Simulation summary

Q: What does r²SCAN+rVV10 give for CsAgBr₂ [Cmcm]?
A: The first-neighbor distance r(Ag–Br) is 2.64 Å and the first-neighbor distance r(Cs–Br) is 3.59 Å.

Task: estimate the r²SCAN result for ReTeS [F-43m].
Answer: first-neighbor distance r(Re–S) 2.33 Å and first-neighbor distance r(Re–Te) 2.82 Å

Q: What does r²SCAN give for TlAsF6 [R-3]?
A: The first-neighbor distance r(As–F) is 1.74 Å and the first-neighbor distance r(Tl–F) is 2.97 Å.

Task: estimate the r²SCAN result for BaNd₂O₄ [Pnma].
Answer: first-neighbor distance r(Nd–O) 2.33 Å and first-neighbor distance r(Ba–O) 2.77 Å

Q: What does r²SCAN give for Ga₂P₃O₉F₃ [P6₃/m]?
A: The first-neighbor distance r(P–O) is 1.50 Å, the first-neighbor distance r(P–F) is 1.53 Å and the first-neighbor distance r(Ga–O) is 1.89 Å.

Q: What does r²SCAN+rVV10 give for ordered BiSbTe₁.₅Se₁.₅ [R3m]?
A: The first-neighbor distance r(Bi–Se) is 2.87 Å, the first-neighbor distance r(Sb–Te) is 2.97 Å, the first-neighbor distance r(Bi–Te) is 3.03 Å and the first-neighbor distance r(Sb–Se) is 3.03 Å.

Task: estimate the r²SCAN+rVV10 result for Tl2SnCl6 [Fm-3m].
Answer: first-neighbor distance r(Sn–Cl) 2.44 Å and first-neighbor distance r(Tl–Cl) 3.49 Å

Task: estimate the r²SCAN result for BaLaFe₂O₆ [P4/mmm].
Answer: first-neighbor distance r(Fe–O) 1.94 Å, first-neighbor distance r(La–O) 2.67 Å and first-neighbor distance r(Ba–O) 2.79 Å